First-principles data

1. bare Mo(110), reaction [C2H5S]* + Mo(CO)6 → [C2H5S]Mo(CO)5* + CO at a full inhibitor layer of ethanethiol (bound by EtSH → C2H5S* + ½ H2; 5.9 per nm²), less one molecule per cell,, 1.54 nm² cell: r²SCAN+rVV10 (remark: not checked against measurements; the separated products may be too high) reaction energy including product desorption, relative to the separated reactants -0.48 eV
2. clean Ru(0001) surface, reaction SiMe2(tBu)(NMe2) → SiMe2(tBu)* + NMe2* (SiMe2(tBu)(NMe2) = (tert-butyl)(dimethylamino)dimethylsilane), A = 1.01 nm² per cell: RPBE//r²SCAN+rVV10 (remark: not checked against measurements) annealed-surface reaction energy, separated reactants to adsorbed products 0.64 eV
3. surface reaction CH3NCH2* → CH3NCH* + H* on the Si-terminated MnP-type RhSi(011) surface (axes b < a < c): r²SCAN+rVV10//rev-vdW-DF2 (remark: not checked against measurements) energy of reaction with all species adsorbed separately -0.07 eV
4. clean Pt(111) surface, reaction [C4H9S]* + MoO2Cl2 → Cl* + [C4H9S]MoO2Cl at a full inhibitor layer of butanethiol (bound by BuSH → C4H9S* + ½ H2; 5.4 per nm²), less one molecule per cell,, A = 1.67 nm² per cell: rev-vdW-DF2//r²SCAN+rVV10 (remark: not checked against measurements; the separated products may be too high) reaction energy including product desorption, relative to the separated reactants 1.33 eV
5. CH3N(C)CH2* → CH3NC* + CH2* on Cu(111): r²SCAN+rVV10//rev-vdW-DF2 (remark: not checked against measurements) energy of reaction with all species adsorbed separately -0.20 eV
6. methylated amorphous SiO2 with 2.8 Si-CH3/nm² and 1.4 OH/nm² (model of SiOCH), reaction O-H* + TiI4 → O-TiI3* + HI, A = 1.45 nm² per cell: r²SCAN+rVV10 (remark: not checked against measurements; one patch of a glass that a learned potential made; the slab may have a lower form) reaction energy from the separated reactants to the adsorbed products -0.67 eV, reaction energy including product desorption, relative to the separated reactants -0.45 eV, desorption energy E_des of the gas-phase product 0.22 eV
7. otherwise clean Si(001)-(2×1) surface, reaction Al(CH3)2* → AlCH3* + CH3* (decomposition of an adsorbed fragment; the group's CH3 moves to a surface Si atom that is three or more bonds from its site, and its Al atom bonds to a surface Si atom that is two bonds from its site) at the two atoms of one dimer (Si-Al(CH3)2 and Si-CH3), A = 2.36 nm² per surface cell: RPBE//r²SCAN+rVV10 (remark: not checked against measurements; the surface rearranged as it relaxed) reaction energy to the product, at the best site found -1.21 eV
8. dissociation of adsorbed TiCl2 into TiCl* and Cl* on Si-terminated C54 TiSi2(111): optB88-vdW//rev-vdW-DF2 (remark: this method puts whole depositions too far uphill) energy of reaction with all species adsorbed separately 0.18 eV
9. scission of surface-bound CCCCC into surface-bound CCCC and a carbon adatom on the Si termination of TaSi2(10-12): optB88-vdW//rev-vdW-DF2 (remark: not checked against measurements; the surface itself rearranges) energy of reaction with all species adsorbed separately -0.47 eV
10. Al(C2H5)* + H* → C2H6* + Al* on Al3Ti(110) (Al termination): RPBE//rev-vdW-DF2 (remark: this method puts whole depositions too far uphill) energy of reaction with all species adsorbed separately -0.27 eV
11. TaN(10-11) surface reaction TaBr3* → TaBr2* + Br* (ε phase, N-terminated slab): RPBE//rev-vdW-DF2 (remark: this method puts whole depositions too far uphill) energy of reaction with all species adsorbed separately -0.67 eV
12. amorphous HfO2 with 6.7×10¹⁴ OH/cm², reaction O-H* + Hf(NMe2)4 → O-Hf(NMe2)3* + HNMe2 (Hf(NMe2)4 = tetrakis(dimethylamido)hafnium) at a full inhibitor layer of methanesulfonic acid (bound by MeSO3H + OH* → CH3SO3* + H2O; 4.2 per nm²), less one molecule per cell,, A = 1.19 nm² per cell: r²SCAN+rVV10 (remark: not checked against measurements; one patch of a glass that a learned potential made; the reference layer relaxed to a lower form; the separated products may be too high) reaction energy including product desorption, relative to the separated reactants -0.88 eV
13. the reaction AlH2(N(CH3)3)* → AlH2* + N(CH3)3* on W(110): RPBE//rev-vdW-DF2 (remark: this method puts whole depositions too far uphill) energy of reaction with all species adsorbed separately 0.78 eV
14. Na2Si2O5 glass, reaction Na-O + H2O → Na-OH + H-O of one molecule with one Na-O bond, at one 2.2 Å bond picked for a low transition state and for a low product, with the attacked Na bonded to 3 O, and the leaving O to 1 Si and 2 Na at angles of 87° and 145° to the bond: rev-vdW-DF2 on r²SCAN+rVV10 geometries (remark: the same calculation in r2SCAN+rVV10 missed its lab check on reaction energies; a learned potential made the glass; other bonds change too; the search is unsure in glasses with a metal; the product is barely a minimum) energy of reaction from the separated gas molecule and glass, negative when energetically favored -0.89 eV
15. CH3C(C)OH* dissociation to CH3C(C)O* + H* at the (111) surface of rhodium: RPBE//rev-vdW-DF2 (remark: not checked against measurements) energy of reaction with all species adsorbed separately 0.22 eV
16. Al(C2H5)2F* → Al(C2H5)2* + F* on Al/Ir-terminated IrAl(110): rev-vdW-DF2 (remark: this method puts whole depositions too far uphill) energy of reaction with all species adsorbed separately 0.96 eV
17. TiN(111), with a full layer of O in the places of the next N, and H on one O in three, reaction O-H* + Hf(NO3)4 → O-Hf(NO3)3* + HNO3, 0.93 nm² cell: rev-vdW-DF2//r²SCAN+rVV10 (remark: not checked against measurements) reaction energy including product desorption, relative to the separated reactants -0.60 eV, net reaction energy with reactants and products at infinite separation and the surface annealed -0.71 eV
18. dissociation of SiF4* into SiF3* and F* on Si-terminated hexagonal MoSi2(10-11): r²SCAN+rVV10//rev-vdW-DF2 (remark: not checked against measurements) energy of reaction with all species adsorbed separately -0.29 eV
19. CCHCH2CCCH2CH2CO* dissociation to CCHCHCCCH2CH2CO* + H* at the (211) surface of iridium: optB88-vdW//rev-vdW-DF2 (remark: not checked against measurements) energy of reaction with all species adsorbed separately -0.58 eV
20. amorphous SiN:H containing 20 at.% hydrogen (modeled as Si44N62H26), reaction Si-H + HF → Si-F + H2 of one molecule with one Si-H bond, r(Si–H) = 1.49 Å, one bond selected for low E_product, attacked Si CN = 1 (H) + 3 (N), leaving H CN = 1 (Si): r²SCAN on r²SCAN+rVV10 geometries (remark: the same calculation in r2SCAN+rVV10 missed its lab check on reaction energies; the glass is a bond-switching model) energy change on reaction (starting from the free gas and the empty glass, by-product lost to the gas phase, negative if energetically favoured) -1.64 eV
21. amorphous Si3N4 with 4.3 NH2 and 4.3 NH per nm², reaction N-H* + Ru(tmm)(CO)3 → N-Ru(CO)3(tmm·H)* (Ru(tmm)(CO)3 = tricarbonyl(trimethylenemethane)ruthenium) at a full inhibitor layer of butanoic acid (bound by nPrCOOH + NH2* → C4H7O2* + NH3; 4.3 per nm²), less one molecule per cell,, 1.16 nm² cell: optB88-vdW//r²SCAN+rVV10 (remark: not checked against measurements; its edge-sharing tetrahedra may be unusually reactive; one patch of a glass that a learned potential made; the slab has a lower form) reaction energy from the separated reactants to the adsorbed products 1.21 eV
22. H-covered Ge(001)-2×1, with one C atom as the first atom's partner in its dimer, reaction H* + H* → H2(g) (recombinative desorption) at neighbouring atoms of two dimers in one row (Ge-H and Ge-H), 2.56 nm² cell: HSE06-D3(BJ)//r²SCAN+rVV10 (remark: not checked against measurements) reaction energy with products at infinite separation 1.67 eV, ΔE_r to the adsorbed product state, prior to desorption 1.56 eV, desorption energy E_des (gaseous product) 0.11 eV
23. CH2CCHC* dissociation to CHCCHC* + H* at the (111) surface of nickel: RPBE//rev-vdW-DF2 (remark: not checked against measurements) energy of reaction with all species adsorbed separately -0.12 eV
24. Co(NO)* ⟶ Co* + NO* dissociation on the mixed Al/Co-terminated (110) facet of CoAl: r²SCAN+rVV10//rev-vdW-DF2 (remark: this method puts whole depositions too far uphill; the energy of spin polarization is rev-vdW-DF2's; the program warned about an electronic state; the slab's lower magnetic state isn't used) energy of reaction with all species adsorbed separately -0.02 eV
25. SiH3F* dissociation to SiH3* + F* on Si-terminated PtSi(011) (cell axes ordered b < a < c): r²SCAN+rVV10//rev-vdW-DF2 (remark: not checked against measurements) energy of reaction with all species adsorbed separately -1.65 eV
26. SiCl_ads + H_ads -> HCl_ads + Si_ads on CoSi2(111) (Si-terminated): RPBE//rev-vdW-DF2 (remark: not checked against measurements) energy of reaction with all species adsorbed separately 1.30 eV
27. I-covered Co(0001) (1.2 I atoms per nm² on the terrace), etch step *CoI + *I → CoI2(g) (the Co is an adatom, and takes I from the terrace), surface area of 0.84 nm² per cell: RPBE//r²SCAN+rVV10 (remark: not checked against measurements; the open-shell product is less sure) overall reaction energy to the desorbed products 2.39 eV, desorption energy of the product molecule 2.38 eV, product desorption energy, starting from its lowest-energy adsorption mode found 2.51 eV
28. acetylacetonate-loss step Al(C5H7O2)I2* → AlI2* + C5H7O2* on NiAl(110) (mixed Al/Ni termination), acac: acetylacetonate: r²SCAN+rVV10//rev-vdW-DF2 (remark: this method puts whole depositions too far uphill) energy of reaction with all species adsorbed separately 0.44 eV
29. Re(0001) with 3.8 F per nm² on its terrace, etch step *ReF + *F → ReF2(g) (the Re is an adatom, and takes F from the terrace), 1.05 nm² cell: RPBE//r²SCAN+rVV10 (remark: not checked against measurements; the open-shell product is less sure) overall reaction energy to the desorbed products 4.14 eV, desorption energy of the product molecule 4.52 eV, product desorption energy, starting from its lowest-energy adsorption mode found 4.60 eV
30. amorphous Si36N22C28H54 (SiCN:H, [H] = 39 at.%), reaction Si-C + CH3OH → Si-OCH3 + H-C of one molecule with one Si-C bond, scission of a representative 1.87 Å bond, with 1 N and 3 C around the attacked silicon and 2 H and 2 Si around the leaving carbon, whose other bonds lie 105°, 113° and 117° from it: PBE0-D3(BJ) on r²SCAN+rVV10 geometries (remark: the same calculation in r2SCAN+rVV10 missed its lab check on reaction energies; the glass is a bond-switching model) energy of reaction from the separated gas molecule and glass, negative when energetically favored 0.15 eV
31. AlFI3* → AlI3* + F* on Al/Rh-terminated RhAl(110): rev-vdW-DF2 (remark: this method puts whole depositions too far uphill; an adsorbate has partly split) energy of reaction with all species adsorbed separately 1.13 eV
32. the reaction Al(C2H5)I* → Al(C2H5)* + I* on Al-terminated Al3Ta(110): RPBE//rev-vdW-DF2 (remark: this method puts whole depositions too far uphill) energy of reaction with all species adsorbed separately 0.22 eV